At the PBE+D3(BJ) level, a Br dopant on a S site (site 2 of 4) in monoclinic Mo3ReS4Se4 (Pm) (12.5% Br) shows a density of states within about 0.4 eV of the Fermi level of 0.188 states/eV per atom.